DFT results

r²SCAN+rVV10 predicts that the tetragonal (P42/nmc) phase of ZrO2 with cation-site Nb on 6.25% of cation sites and anion-site N on 3.12% of anion sites (stress-free, Zr30Nb2O62N2 SQS supercell, one configuration) has an effective CN of N of 2.5 and an average first-shell bond length of N of 2.021 Å.
r²SCAN+rVV10 predicts that wurtzite AlN co-doped with Ca (16.7% of cation sites) and Hf (16.7% of cation sites) ((0001) thin film under 0% biaxial strain, one quasirandom Al32Ca8Hf8N48 supercell) has an effective CN of N of 3.5 and an average first-shell bond length of N of 1.945 Å.
r²SCAN+rVV10 gives wurtzite GaN with Zn on 16.7% of the cation sites and Zr on 16.7% of the cation sites ((0001) film at 0% biaxial strain, one quasi-random Ga32Zn8Zr8N48 cell) an effective CN of N of 3.9 and an average first-shell bond length of N of 1.982 Å.
r²SCAN+rVV10 predicts that La-substituted Al0.75Sc0.25N in the layered hexagonal phase, kept flat, with La at 8.33% cation-site occupancy (+1% biaxial strain relative to the wurtzite phase's (0001) plane, one Al32Sc12La4N48 SQS cell) has an effective CN of N of 3.4 and an average first-shell bond length of N of 1.917 Å.
r²SCAN+rVV10 gives zincblende Al0.75Sc0.25N with 2.08% of the cations replaced by Zn and 2.08% of the anions by O (stress-free, Al35Sc12ZnN47O SQS supercell, one configuration) an effective CN of N of 3.9, an average first-shell bond length of N of 1.934 Å, an effective CN of O of 3.5 and an average first-shell bond length of O of 1.976 Å.
r²SCAN+rVV10 gives rock salt Al0.67Sc0.33N with Mg on 4.17% of the cation sites and O on 4.17% of the anion sites (stress-free, one quasi-random Al30Sc16Mg2N46O2 cell) an effective CN of N of 5.8, an average first-shell bond length of N of 2.096 Å, an effective CN of O of 5.3 and an average first-shell bond length of O of 2.116 Å.
r²SCAN+rVV10 predicts that wurtzite AlN co-doped with Ca (8.33% of cation sites) and Zr (8.33% of cation sites) ((0001) thin film under -2% biaxial strain, one quasirandom Al40Ca4Zr4N48 supercell) has an effective CN of N of 3.7 and an average first-shell bond length of N of 1.901 Å.
r²SCAN+rVV10 gives wurtzite AlN co-doped with Zn (16.7% of cation sites) and Si (16.7% of cation sites) ((0001) thin film under +1% biaxial strain, one quasirandom Al32Zn8Si8N48 supercell) an effective CN of N of 3.7 and an average first-shell bond length of N of 1.875 Å.
r²SCAN+rVV10 gives layered hexagonal (held flat) AlN with Mg on 16.7% of the cation sites and Ta on 8.33% of the cation sites (clamped to the wurtzite phase's (0001) plane at -3% biaxial strain, one quasi-random Al36Mg8Ta4N48 cell) an effective CN of N of 3.3 and an average first-shell bond length of N of 1.801 Å.
r²SCAN+rVV10 gives La-substituted Al0.67Sc0.33N in the layered hexagonal phase, kept flat, with La at 8.33% cation-site occupancy (0% biaxial strain relative to the wurtzite phase's (0001) plane, one Al28Sc16La4N48 SQS cell) an effective CN of N of 3.3 and an average first-shell bond length of N of 1.921 Å.
r²SCAN+rVV10 predicts that Al0.83Sc0.17N (wurtzite), Gd content 4.17% of cation sites (stress-free, Al38Sc8Gd2N48 SQS supercell, one configuration) has an effective CN of N of 3.8 and an average first-shell bond length of N of 1.925 Å.
r²SCAN+rVV10 gives cubic rocksalt (B1) GaN with magnesium and zirconium substituting 4.17% and 4.17% of the cations, respectively (stress-free, Ga44Mg2Zr2N48 SQS supercell, one configuration) an effective CN of N of 5.9 and an average first-shell bond length of N of 2.115 Å.
r²SCAN+rVV10 gives GaN in the flat-layer P6_3/mmc-type hexagonal structure (planarity imposed), with Mg on 16.7% and Ti on 16.7% of cation sites (stress-free, Ga32Mg8Ti8N48 SQS supercell, one configuration) an effective CN of N of 4.1 and an average first-shell bond length of N of 1.993 Å.
r²SCAN+rVV10 predicts that Lu-doped rocksalt Ga0.75Sc0.25N with 12.5% of the cation sites substituted (stress-free, Ga30Sc12Lu6N48 SQS supercell, one configuration) has an effective CN of N of 5.8 and an average first-shell bond length of N of 2.169 Å.
r²SCAN+rVV10 predicts that ZB AlN containing 4.17% calcium and 4.17% titanium (cation basis) (stress-free, Al44Ca2Ti2N48 SQS supercell, one configuration) has an effective CN of N of 3.9 and an average first-shell bond length of N of 1.899 Å.
r²SCAN+rVV10 predicts that wurtzite AlN co-doped with Mg (16.7% of cation sites) and Zr (16.7% of cation sites) ((0001) thin film under 0% biaxial strain, one quasirandom Al32Mg8Zr8N48 supercell) has an effective CN of N of 3.8 and an average first-shell bond length of N of 1.943 Å.
r²SCAN+rVV10 gives wurtzite AlN co-doped with Ca (12.5% of cation sites) and Hf (12.5% of cation sites) (stress-free, Al36Ca6Hf6N48 SQS supercell, one configuration) an effective CN of N of 3.6 and an average first-shell bond length of N of 1.930 Å.
r²SCAN+rVV10 gives Al0.67Sc0.33N (wurtzite), Lu content 12.5% of cation sites (stress-free, Al26Sc16Lu6N48 SQS supercell, one configuration) an effective CN of N of 3.7 and an average first-shell bond length of N of 1.980 Å.
r²SCAN+rVV10 gives wurtzite Ga0.75Sc0.25N with Lu on 2.08% of the cation sites (stress-free, one quasi-random Ga35Sc12LuN48 cell) an effective CN of N of 3.9 and an average first-shell bond length of N of 1.983 Å.
r²SCAN+rVV10 predicts that NaCl-type Al0.67Sc0.33N with zinc substituting for 18.8% of the cations and charge-balancing vacancies at 6.25% of the nitrogen positions (stress-free, Al23Sc16Zn9N45 SQS supercell, one configuration) has an effective CN of N of 5.5 and an average first-shell bond length of N of 2.093 Å.
r²SCAN+rVV10 gives wurtzite AlN co-doped with Zn (16.7% of cation sites) and Ti (16.7% of cation sites) ((0001) thin film under -1% biaxial strain, one quasirandom Al32Zn8Ti8N48 supercell) an effective CN of N of 3.9 and an average first-shell bond length of N of 1.903 Å.
r²SCAN+rVV10 gives wurtzite GaN co-doped with Zn (4.17% of cation sites) and Ti (4.17% of cation sites) (stress-free, Ga44Zn2Ti2N48 SQS supercell, one configuration) an effective CN of N of 4.0 and an average first-shell bond length of N of 1.946 Å.
r²SCAN+rVV10 predicts that wurtzite AlN co-doped with Zn (33.3% of cation sites) and Ta (16.7% of cation sites) (stress-free, Al24Zn16Ta8N48 SQS supercell, one configuration) has an effective CN of N of 3.8 and an average first-shell bond length of N of 1.940 Å.
r²SCAN+rVV10 gives GaN in the flat-layer P6_3/mmc-type hexagonal structure (planarity imposed), with Mg on 8.33% and Si on 8.33% of cation sites (stress-free, Ga40Mg4Si4N48 SQS supercell, one configuration) an effective CN of N of 3.7 and an average first-shell bond length of N of 1.938 Å.